- Mn2Ge (P-62m), (10-10) surface, 11.1 Å film: MACE-MPA-0 (machine-learned potential) surface energy 1.60 J/m2